1. Y₂Ru₃Ga in P6₃/mmc, No. 194: r2SCAN meta-GGA Re(ε) at 633 nm -1.3, optical dielectric constant (imaginary part, 633 nm) 24
2. Hf2CuGe2 in C2/m: r2SCAN meta-GGA Re(ε) at 633 nm 6.2, optical dielectric constant (imaginary part, 633 nm) 19
3. CaScCo₄ in F-43m, No. 216: r2SCAN meta-GGA Re(ε) at 633 nm -8.5, optical dielectric constant (imaginary part, 633 nm) 25
4. AgZn3 in Cmcm: r2SCAN meta-GGA Re(ε) at 633 nm -2.8, optical dielectric constant (imaginary part, 633 nm) 31
5. MgPd6Sb2 in P-62m: r2SCAN meta-GGA Re(ε) at 633 nm -9.7, optical dielectric constant (imaginary part, 633 nm) 18
6. Mg₃InAl in Pnma, No. 62: r2SCAN meta-GGA Re(ε) at 633 nm -37, optical dielectric constant (imaginary part, 633 nm) 22
7. HfZrIn in I4mm, No. 107: r2SCAN meta-GGA Re(ε) at 633 nm 5.4, optical dielectric constant (imaginary part, 633 nm) 23
8. LaNi₂Pt in R-3m, No. 166: r2SCAN meta-GGA Re(ε) at 633 nm 1.8, optical dielectric constant (imaginary part, 633 nm) 18
9. ErNiGe₃ in Cmmm, No. 65: r2SCAN meta-GGA Re(ε) at 633 nm 1.7, optical dielectric constant (imaginary part, 633 nm) 22
10. Hf₄C₂BiTe in P-6m2, No. 187: r2SCAN meta-GGA Re(ε) at 633 nm -1.0, optical dielectric constant (imaginary part, 633 nm) 16
11. HfZnGe in I4/mmm: r2SCAN meta-GGA Re(ε) at 633 nm 6.4, optical dielectric constant (imaginary part, 633 nm) 15
12. CoNi4Rh4 in I4/mmm: r2SCAN meta-GGA Re(ε) at 633 nm -18, optical dielectric constant (imaginary part, 633 nm) 29